Computed values

When orthorhombic Ca2LaO2(AsO4) (Cmc21, #36) (NM calculation) is calculated with r2SCAN, the modulus of rigidity (G) is 39.4 GPa and the elastic modulus is 102 GPa. We ran r2SCAN+rVV10 on Li2CN2 (I4/mmm) and found that its magnetization M is 0.00 Bohr magnetons per atom. We ran GLLB-SC on Si2Se (Cmcm) and found that its calculated ΔEg (smallest vertical gap minus band gap, GLLB-SC) is 0.00 eV. When SrAl2As2O7 (R32) is calculated with r2SCAN, the modulus of rigidity (G) is 28 GPa and the elastic modulus is 73 GPa. We ran r2SCAN on tetragonal RbBa4Sb3O (I4/mcm, #140) and found that its magnetization M is 0.00 Bohr magnetons per atom. When monoclinic CsAgP2O6 (P21/c, #14) is calculated with DD-r2SCANH with spin-orbit coupling, the difference between the lowest direct and fundamental band gaps (E_dir − Eg) in DD-r2SCANH is 0.00 eV. When orthorhombic CeHfNi2 (Amm2, #38) is calculated with r2SCAN, the K0 is 119 GPa. When cubic LiMgN (F-43m, #216) is calculated with AFQMC on cohesion (against r2SCAN), the AFQMC correction to E_coh is -0.01 eV atom⁻¹. We ran HSE06 on monoclinic Ag2CdGeSe4 (Pc, #7) and found that its magnetization M is 0.00 Bohr magnetons per atom. We ran r2SCAN+U on the (1 1 2) facet of tetragonal MgFeGaO4 (P4122, #91) and found that its surface energy γ is 1.69 J/m^2. We ran the RPA on the volume (on r2SCAN's orbitals) on monoclinic ScHfSi2 (P21/m, #11) and found that its V0 (RPA) is 17.30 Å³/atom. When orthorhombic ordered Sc3.5In1.5N (Cmmm, #65) is calculated with r2SCAN, the density ρ is 5.11 g/cm3, the decomposition energy ΔEd (compound minus competing phases) is 34 meV atom⁻¹, the atomization energy per atom is 4.86 eV atom⁻¹ and the N(EF) is 0.47 per eV per atom. We ran r2SCAN+rVV10 on Cu2InGaS4 (I-4) and found that its magnetization M is 0.00 Bohr magnetons per atom. When trigonal AlSiCN (P3m1, #156) is calculated with GW (G0W0 from HSE06), the calculated energy band gap is 5.18 eV. When monoclinic Ga3SiCN3 (Pm, #6) is calculated with HSE06, the calculated direct band gap is 3.85 eV. We ran r2SCAN on the (201) surface of CaY2BeO5 (Pnma) and found that its surface energy γ is 1.26 J/m^2.